DFT results

Q: What does PET-OMat-S (machine-learned potential) give for Sc₂InAl₂N₅ (Imm2) (Imm2 ordered phase, 68% dissimilar pairs)?
A: The total energy with respect to the Imm2 configuration with 37% unlike-atom pairs is 36.12 meV per atom.